{"formula": "La2Rh", "sg": "R-3m", "case": "-1.6% biaxial strain in the (0001) plane", "xc": "GGA-PBEsol", "cell volume per atom [Å³ per atom]": 29.8}
{"formula": "MnNb2Ta2", "sg": "Fmmm", "xc": "HSE06 hybrid DFT", "cell volume per atom [Å³ per atom]": 16.4}